Computed values

Compound & Space group & Theory & Calculated band gap [eV] \\
\hline
Mg1 P2 Sn1 & No. 122 & HSE06 hybrid DFT & 2.14 \\